At the Hartree-Fock level, orthorhombic ThTeF₂ (Pmmn, No. 59) (uniaxial [001] strain of -2.4%) shows a theoretical smallest valence-to-conduction band gap at the same k-point of 7.709 eV.

According to MN12-SX, CdI2-type hafnium disulfide (under 4 GPa) has a theoretical smallest valence-to-conduction band gap at the same k-point of 2.647 eV.

At the HSE06 level, tetragonal HfZr₂SiO₈ (I-42m, No. 121) (under 20 GPa) shows a theoretical smallest valence-to-conduction band gap at the same k-point of 6.380 eV.

According to HISS, CaGeO3 perovskite (Pnma) has a theoretical smallest valence-to-conduction band gap at the same k-point of 4.918 eV.